DFT results

Within rev-vdW-DF2, the reaction HF* + O* → OH* + F* on Rh(100) (remark: the saddle is mainly another motion than the bond's breaking) is found to have a F–H distance in the transition state, breaking bond of 0.97 Å, a d$_{TS}$(H-O), forming bond of 1.59 Å, an imaginary frequency of the transition state (magnitude, rigid slab) of 102 cm-1, a net charge on the adsorbate at the saddle point (Bader partitioning) of -0.88 e and a zero-point energy correction to the forward activation energy of 0.06 eV.